Ta3W2Mo3(100) (Immm), 4.8 Å slab by GGA-PBEsol → work function φ 3.98 eV
ZrTiSe4 (P2/m) by HSE12 → calculated VBM–CBM gap 0.66 eV